| Crystal | Symmetry | Method | Remark | E_f [eV atom⁻¹] | measured |
|---|---|---|---|---|---|
| BiNbAs₂Cl₂ | No. 187 | PBE+D3(BJ) | - | -0.21 | - |
| Ti₃NbSi₈ | No. 38 | SevenNet-0 (machine-learned potential) | - | -0.58 | - |
| NiFe | No. 221 | PBE | - | 0.08 | - |
| ordered Ge₀.₅Sn₀.₅TiC | No. 156 | LDA | - | 0.22 | - |
| wurtzite InN | - | MS2 | doubtful: it includes the strain energy of another functional's geometry | 0.06 | formation enthalpy = -4.8 kcal/mol (298 K) |
| RuCoNi₂Si₈ | No. 99 | PBEsol | - | -0.48 | - |
| Bi₂O₃ | No. 164 | MACE-MPA-0 (machine-learned potential) | - | -1.34 | Bi2O3 (P21/c): formation enthalpy = -577 kJ/mol (298 K) |
| TaGe2Sb | R3m | PBEsol | - | 0.17 | - |